Calculated properties

At the HSE06 level, titanium niobium fluoride (TiNbF8) in Cmmm shows a formation energy of -3.32 eV/atom.
According to r2SCAN, thulium gold nitride (Tm3AuN) in Pm-3m (remark: 4f moments left out) has a net magnetic moment of 0.19 μB/atom.
At the r2SCAN level, barium zinc ruthenium oxide (Ba4ZnRuO8) in C2/m shows a density of 6.44 g/cm³, a cohesive energy of 5.04 eV/atom and a states at Fermi level of 0.38 per eV per atom.
According to DD-r2SCANH with spin-orbit coupling, rubidium aluminum fluoride (Rb3AlF6) in Fm-3m has an excess of the least direct gap over the band gap by DD-r2SCANH of 0.00 eV.
At the r2SCAN+rVV10 level, V4SeS7 in P6_3mc shows a shear modulus of 28 GPa and a Young's modulus of 71 GPa.
At the r2SCAN level, Sr2SiS4 in Ama2 shows a density of 3.10 g/cm³, an energy above competing phases of 21 meV/atom and a cohesive energy of 4.67 eV/atom. When Sr2SiS4 (monoclinic, P21/m) is measured, the density is 3.18 g/cm³ (direct density measurement).
At the r2SCAN level, Zr4C3O in Pm-3m shows a shear modulus of 173 GPa and a Young's modulus of 415 GPa.
According to r2SCAN+rVV10, MnGeTe2 in P4/nmm has a calculated least direct gap of 0.60 eV.